BNaPt3 [#191], r2SCAN-relaxed structure by r²SCAN+SOC + Boltzmann transport with a constant relaxation time (remark: the same calculation in r2SCAN missed its lab check on Hall coefficients for a constant mean free path; a component's sign depends on the scattering that is assumed) => initial slope dρ_H/dB of the ordinary Hall resistivity for B ∥ a at 295 K (negative if electron-like) -0.420 ×10⁻¹⁰ m³/C, normal Hall coefficient at 295 K in a weak magnetic field parallel to c (negative for n-type conduction) -1.44 ×10⁻¹⁰ m³/C, ordinary RH at 295 K (low-field limit, directional average, negative if electron-like) -0.759 ×10⁻¹⁰ m³/C
hexagonal CdS, Sb-for-Cd substitution by r²SCAN+rVV10 with HSE06 band edges => ε(2+/+) − Ev 0.40 eV, Ec − ε(2+/+) 1.83 eV
MoF4* → MoF3* + F* on the Mo/Si-terminated (110) surface of tetragonal MoSi2 by rev-vdW-DF2 => Mo-F bond length in the transition state (breaking bond) 2.34 angstrom, modulus of the imaginary harmonic frequency of the transition structure on a rigid slab 154 1/cm, net adsorbate charge at the transition state from Bader analysis -1.18 e, ΔZPE‡ (forward) -0.02 eV
4-layer-thick WSe2 film with an AbA/CaC/AbA/BaB layer sequence, stacking order: bottom → top, anions: uppercase by rev-vdW-DF2 with spin-orbit coupling (remark: not checked against measurements) => calculated band gap 0.9 eV
polar o-Hf0.5Zr0.5O2 with 18.8% of the cations replaced by Nd and 4.69% of the O sites left vacant as compensation, fully relaxed, one Hf13Zr13Nd6O61 special quasirandom structure (SQS), single-domain, x_1 along the long axis and x_3 along P, with P referenced to fluorite by DFT-r2SCAN (remark: not checked against measurements; the polar phase is strongly distorted) => C44 69 GPa, C55 59 GPa, C66 78 GPa
the aqueous cleavage of the Si-Br bond of Si(SiH3)3-Br (a cluster model of silicon after a halogen's etch) by water, 3 further explicit waters, in pure water, associative path by DLPNO-CCSD(T)/CBS//B3LYP-D4 plus ωB97M-V/SMD solvation (remark: this method missed its lab check; no saddle was found, so a constrained structure stands in for it) => activation free energy from the separated reactants to the first transition state (Si–O bond formation) at 25 °C 25.7 kJ mol⁻¹
EtCOOH adsorbed on hydroxylated monoclinic HfO2(-111), with 2.3 terminal OH and 2.3 bridging OH per nm², non-dissociative adsorption, θ = 0.76 nm⁻² by rev-vdW-DF2//r²SCAN+rVV10 (remark: not checked against measurements; at best metastable, as a reacted form is lower in r2SCAN+rVV10) => E_ads (negative for stable adsorption) -1.47 eV
polar o-ZrO2 with 9.38% of the cations replaced by Mg and 4.69% of the O sites left vacant as compensation, fully relaxed, one Zr29Mg3O61 special quasirandom structure (SQS), single-domain, x_1 along the long axis and x_3 along P, with P referenced to fluorite by DFT-HSE06 (remark: not checked against measurements; a more distorted form of the stress-free polar phase is lower) => C11 298 GPa, C22 373 GPa, C33 366 GPa, C23 119 GPa, C13 82 GPa, C12 114 GPa
gas-phase dissociative electron attachment e⁻ + GeMeBr2 → GeBr2⁻ + CH3 by r²SCAN-D4//ωB97X-D3(BJ) (remark: not checked against measurements) => thermochemical threshold at 0 K -0.42 eV
Sn at the (10-11)[1-210] symmetric tilt grain boundary in hcp Ru, substitutional solute on the Ru site, 7.6 atoms nm⁻² by DFT-r2SCAN => d_min(Sn-Ru) 2.58 angstrom, shortest tin-tin distance 2.70 angstrom, Q_Bader of solute Sn 0.55 e, GB expansion along the plane normal, referenced to the clean GB 0.29 angstrom
amorphous InGaZnO4 (cooled at 270 K/ps), Ga atom (bonded to 4 O; 3.53 Å from the defect) at an O vacancy (charge +2; the missing O was bonded to 2 In, 1 Ga and 1 Zn; nearest metals In at 2.3 Å, Zn at 2.5 Å, In at 3.0 Å, Ga at 3.3 Å and Ga at 3.4 Å) by HSE06 on r²SCAN geometries (remark: such values missed their lab check; a learned potential made the glass; includes a lasting rearrangement of the glass) => C_Q(⁷¹Ga) 14.5 MHz
(110)Si/SiO2 structure, model's 72 O atoms bonded to two Si in the amorphous SiO2 in a stack by PBEsol on HSE06 geometries (remark: atoms' shifts narrowly missed their lab check; one small model of the interface) => mean initial-state O 1s core-level shift (CLS), referenced to the average BE inside the a-SiO2 0.01 eV, minimum O 1s binding-energy shift in the initial-state approximation, referenced to the mean line inside the amorphous SiO2 layer -0.23 eV, highest initial-state O 1s CLS from the average line in the interior of the amorphous SiO2 0.21 eV
gas-phase reaction Al(CH3CH(CH2)CH3)I2 → AlHI2 + CH3C(CH2)CH3 by rev-vdW-DF2//PBE0-D3(BJ) (remark: the same calculation in ωB97M-V missed its lab check on main-group barriers; the saddle lies below the separated products) => single-step activation enthalpy at 298 K 93.5 kJ mol⁻¹
gaseous SnCl3(acac)⁺, doublet, cation of: (acetylacetonato)trichlorotin by ωB97X-D3(BJ) => Hirshfeld spin population on the acetylacetonato ligand 0.98
Cr + Pb system (two neutral atoms in free space), stationary Cr atom bombarded by Pb at the stated lab energy, classical treatment, repulsive wall only, lowest state found by scalar-relativistic r²SCAN (remark: not checked against measurements) => cross-section for nuclear stopping at an energy of 498 eV 789 eV Å², cross-section for nuclear stopping at an energy of 1495 eV 1450 eV Å², cross-section for nuclear stopping at an energy of 4985 eV 2630 eV Å², cross-section for nuclear stopping at an energy of 14955 eV 4290 eV Å²
Cu2GaSr [#166] by DFT-r2SCAN => unit-cell parameter a referred to hexagonal axes 4.237 angstrom, c-axis length of the hexagonal unit cell 15.996 angstrom